First-principles data

## SiO2(101) surface (α-cristobalite) bearing 4.9 OH/nm² as single silanols, reaction O-SiH2(NEt2)* + OH → O-SiH(NEt2)(OH)* + H (ligand's substitution by a radical; following O-H* + SiH2(NEt2)2 → O-SiH2(NEt2)* + HNEt2; the grafted Si is bonded to one O of the surface), surface supercell of 1.63 nm²
ωB97M-V//r2SCAN+rVV10 results
remark: not checked against measurements; an electron probably moves on adsorption; the surface has already gained unpaired spins
ΔE_ads before reaction (negative if bound): -2.15 eV

## amorphous Si3N4 slab bearing 4.3 NH2 and 4.3 NH per square nanometer of surface, etch step (*N)2SiF2 + HCl(g) → (*N)SiClF2 + *NH (HCl breaking the Si-N back bond; once the site has reacted with 1 HF), central Si with r(Si–F) = 1.59, 1.60 Å and r(Si–N) = 1.71, 1.73 Å before reaction, scissile bond 1.71 Å, A_cell = 1.16 nm²
HSE06-D3(BJ)//r2SCAN+rVV10 results
remark: not checked against measurements; a proton is already shared or passed in the adsorbed state; one patch of a glass that a learned potential made; one site of one small amorphous model; the surface is metastable, as it has a lower form
energy of adsorption before reaction (negative = favourable): -1.01 eV

## Si0.5Ge0.5(100)-(2×1), with one Cl on each dimer atom, etch step (*Si)SiCl3 + H(g) → *Si• + SiHCl3(g) (H• breaking the last Si-Si back bond; once the site has reacted with 2 Cl2), at a site where one Si atom starts bonded to Cl at 2.05, Cl at 2.06, Cl at 2.06, Si at 2.46 Å, 1.22 nm² cell
r2SCAN+rVV10 results
remark: not checked against measurements; includes the strain of a crowded layer; one random arrangement of the alloy
adsorption energy of the reactant in the initial state, negative when bound: -0.06 eV
reaction energy ΔE = E(separated products) − E(separated reactants): -3.24 eV
energy of the adsorbed products relative to the separated reactants, before desorption: -3.55 eV
product desorption energy: 0.31 eV

## clean Ge(001)-2×1, reaction SiHCl3(g) → SiCl3* + H* (dissociative adsorption; SiCl3 goes to the Sn atom and H to the Ge atom) at the two atoms of one dimer (bare Ge and bare Sn), 2.56 nm² cell
RPBE//r2SCAN+rVV10 results
remark: not checked against measurements
ΔE_ads before reaction (negative if bound): 0.27 eV
reaction energy from separated reactants to product: -0.42 eV